Computed values

| compound | symmetry | method | E_form [eV per atom] |
|---|---|---|---|
| rhombohedral HgAlPSe | #160 | WC | -0.39 |